DFT results

Calculations on Ba2RuO2Se2 (C2/m) with DFT (r2SCAN) yield an elastic constant C11 of 124 GPa, an elastic constant C12 of 36.3 GPa, an elastic constant C13 of 31.8 GPa, an elastic constant C22 of 110 GPa, an elastic constant C23 of 40.3 GPa and an elastic constant C33 of 66.2 GPa. Calculations on PtCuZn3 (C2/c) with DFT (r2SCAN) yield an elastic constant C44 of 45.6 GPa, an elastic constant C55 of 32.5 GPa, an elastic constant C66 of 54.7 GPa, an elastic constant C15 of 26.0 GPa, an elastic constant C25 of -25.8 GPa and an elastic constant C35 of -8.3 GPa. Calculations on MgIr2Zn (C2/m) with DFT (r2SCAN) yield an elastic constant C11 of 334 GPa, an elastic constant C12 of 105 GPa, an elastic constant C13 of 125 GPa, an elastic constant C22 of 354 GPa, an elastic constant C23 of 117 GPa and an elastic constant C33 of 280 GPa. With r2SCAN+rVV10, we obtain for SrAuAs (P-6m2) an elastic constant C11 of 151 GPa, an elastic constant C12 of 65.3 GPa, an elastic constant C13 of 29.2 GPa, an elastic constant C33 of 84.8 GPa and an elastic constant C44 of 29.7 GPa. Calculations on SrNiN (Pnma) with DFT (r2SCAN) yield an elastic constant C44 of 47.6 GPa, an elastic constant C55 of 41.1 GPa and an elastic constant C66 of 37.7 GPa. Calculations on Sc4RhCu2Zn (R-3m) with DFT (r2SCAN) yield an elastic constant C11 of 168 GPa, an elastic constant C12 of 74.7 GPa, an elastic constant C13 of 63.5 GPa, an elastic constant C33 of 183 GPa, an elastic constant C44 of 39.5 GPa and an elastic constant C14 of -8.1 GPa. Calculations on C11H15BF2 (P-1) with r2SCAN+rVV10 yield an elastic constant C44 of 6.6 GPa, an elastic constant C55 of 13.2 GPa, an elastic constant C66 of 8.5 GPa, an elastic constant C14 of -2.5 GPa, an elastic constant C15 of -5.8 GPa and an elastic constant C16 of 3.6 GPa. Calculations on Ca3Ni2Zn2As4 (P-3m1) with DFT (r2SCAN) yield an elastic constant C11 of 155 GPa, an elastic constant C12 of 57.0 GPa, an elastic constant C13 of 39.0 GPa, an elastic constant C33 of 104 GPa, an elastic constant C44 of 33.4 GPa and an elastic constant C14 of -3.4 GPa. With DFT (r2SCAN), we obtain for Ta2Rh4Zn3 (C2/m) an elastic constant C44 of 87.4 GPa, an elastic constant C55 of 63.5 GPa, an elastic constant C66 of 108 GPa, an elastic constant C15 of 34.2 GPa, an elastic constant C25 of -18.4 GPa and an elastic constant C35 of -40.0 GPa. Calculations on NbMnFeGe (F-43m) with DFT (r2SCAN) yield an elastic constant C11 of 209 GPa, an elastic constant C12 of 114 GPa and an elastic constant C44 of 98.7 GPa. With r2SCAN+rVV10, we obtain for C16H12CdN6O4 (C2/c) an elastic constant C46 of -2.9 GPa. Calculations on C8H13NO5S (Cmc21) with r2SCAN+rVV10 yield an elastic constant C44 of 4.3 GPa, an elastic constant C55 of 11.0 GPa and an elastic constant C66 of 0.8 GPa. Calculations on ScHf2Mn9 (P1) with DFT (r2SCAN) yield an elastic constant C11 of 155 GPa, an elastic constant C12 of 30.0 GPa, an elastic constant C13 of 26.8 GPa, an elastic constant C22 of 167 GPa, an elastic constant C23 of 11.2 GPa and an elastic constant C33 of 168 GPa. Calculations on La2MgRu2 (C2/c) with DFT (r2SCAN) yield an elastic constant C11 of 98.8 GPa, an elastic constant C12 of 38.0 GPa, an elastic constant C13 of 46.3 GPa, an elastic constant C22 of 96.1 GPa, an elastic constant C23 of 58.7 GPa and an elastic constant C33 of 84.4 GPa. Calculations on TiCoPt (Cmcm) with DFT (r2SCAN) yield an elastic constant C11 of 265 GPa, an elastic constant C12 of 166 GPa, an elastic constant C13 of 148 GPa, an elastic constant C22 of 262 GPa, an elastic constant C23 of 151 GPa and an elastic constant C33 of 258 GPa. Calculations on KUVO6 (P21/c) with DFT (r2SCAN) yield an elastic constant C11 of 42.2 GPa, an elastic constant C12 of 29.3 GPa, an elastic constant C13 of 24.0 GPa, an elastic constant C22 of 99.8 GPa, an elastic constant C23 of 45.5 GPa and an elastic constant C33 of 101 GPa. Calculations on Cr4Mn (C2/m) with DFT (r2SCAN) yield an elastic constant C46 of 13.1 GPa. With DFT (r2SCAN), we obtain for CaFeIrC2 (Cm) an elastic constant C44 of 124 GPa, an elastic constant C55 of 21.2 GPa, an elastic constant C66 of 31.2 GPa, an elastic constant C15 of 9.6 GPa, an elastic constant C25 of -36.6 GPa and an elastic constant C35 of -15.6 GPa. Calculations on NaBiCr2O8 (I-4m2) with DFT (r2SCAN) yield an elastic constant C11 of 136 GPa, an elastic constant C12 of 25.1 GPa, an elastic constant C13 of 49.3 GPa, an elastic constant C33 of 203 GPa, an elastic constant C44 of 26.8 GPa and an elastic constant C66 of 5.9 GPa. Calculations on Ba2Ni2Au (Immm) with DFT (r2SCAN) yield an elastic constant C11 of 94.0 GPa, an elastic constant C12 of 30.0 GPa, an elastic constant C13 of 29.5 GPa, an elastic constant C22 of 20.8 GPa, an elastic constant C23 of 20.9 GPa and an elastic constant C33 of 70.9 GPa. Calculations on As2SeS2 (P21/c) with r2SCAN+rVV10 yield an elastic constant C11 of 21.5 GPa, an elastic constant C12 of 9.4 GPa, an elastic constant C13 of 18.4 GPa, an elastic constant C22 of 38.8 GPa, an elastic constant C23 of 15.0 GPa and an elastic constant C33 of 65.0 GPa. Calculations on Ba3Bi2S7 (C2/m) with r2SCAN+rVV10 yield an elastic constant C11 of 64.2 GPa, an elastic constant C12 of 18.6 GPa, an elastic constant C13 of 19.7 GPa, an elastic constant C22 of 75.5 GPa, an elastic constant C23 of 18.6 GPa and an elastic constant C33 of 73.7 GPa. With DFT (r2SCAN), we obtain for W2MoMn3B4 (Amm2) an elastic constant C11 of 479 GPa, an elastic constant C12 of 189 GPa, an elastic constant C13 of 158 GPa, an elastic constant C22 of 535 GPa, an elastic constant C23 of 124 GPa and an elastic constant C33 of 444 GPa. Calculations on BaCa2Ga (Cmcm) with DFT (r2SCAN) yield an elastic constant C11 of 45.9 GPa, an elastic constant C12 of 8.1 GPa, an elastic constant C13 of 18.5 GPa, an elastic constant C22 of 33.3 GPa, an elastic constant C23 of 15.1 GPa and an elastic constant C33 of 25.3 GPa. With DFT (r2SCAN), we obtain for Mg3Ag2In (P4/mmm) an elastic constant C11 of 75.3 GPa, an elastic constant C12 of 55.3 GPa, an elastic constant C13 of 54.5 GPa, an elastic constant C33 of 61.2 GPa, an elastic constant C44 of 35.8 GPa and an elastic constant C66 of 41.8 GPa. Calculations on NdIr2Si2 (I4/mmm) with DFT (r2SCAN) yield an elastic constant C11 of 323 GPa, an elastic constant C12 of 143 GPa, an elastic constant C13 of 94.9 GPa, an elastic constant C33 of 250 GPa, an elastic constant C44 of 118 GPa and an elastic constant C66 of 152 GPa. Calculations on Sr2YPd4Ge3 (P-4m2) with DFT (r2SCAN) yield an elastic constant C11 of 128 GPa, an elastic constant C12 of 49.8 GPa, an elastic constant C13 of 73.7 GPa, an elastic constant C33 of 120 GPa, an elastic constant C44 of 27.6 GPa and an elastic constant C66 of 36.2 GPa. Calculations on YCo2CP (Cmcm) with DFT (r2SCAN) yield an elastic constant C44 of 72.8 GPa, an elastic constant C55 of 112 GPa and an elastic constant C66 of 102 GPa. With r2SCAN+rVV10, we obtain for C16H12BrNO (P-1) an elastic constant C44 of 9.6 GPa, an elastic constant C55 of 7.9 GPa, an elastic constant C66 of 7.3 GPa, an elastic constant C14 of 1.3 GPa, an elastic constant C15 of -0.3 GPa and an elastic constant C16 of -1.4 GPa. Calculations on Zr6CoZn2 (P-62m) with DFT (r2SCAN) yield an elastic constant C11 of 170 GPa, an elastic constant C12 of 79.7 GPa, an elastic constant C13 of 66.5 GPa, an elastic constant C33 of 170 GPa and an elastic constant C44 of 28.1 GPa. Calculations on Ba3Ta2O7 (Cmmm) with r2SCAN+rVV10 (remark: elastically unstable) yield an elastic constant C44 of -2.0 GPa, an elastic constant C55 of 49.9 GPa and an elastic constant C66 of 2.2 GPa. With DFT (r2SCAN), we obtain for Sc3In2Al (P4/mmm) an elastic constant C11 of 110 GPa, an elastic constant C12 of 54.0 GPa, an elastic constant C13 of 57.5 GPa, an elastic constant C33 of 118 GPa, an elastic constant C44 of 67.9 GPa and an elastic constant C66 of 55.5 GPa.